Calculated properties

r2SCAN+rVV10 gives the band of the bend of OH bonded to Hf and Si (one mode per cell) at the reacting site after the step O-H* + Hf(OEt)4 → O-Hf(OEt)3* + EtOH on hydroxylated α-cristobalite SiO₂(101) (single silanols, 4.9 OH/nm²) (cell area 1.6 nm²) (remark: the product may have lower forms) a share of the named motion in the band of 62 %.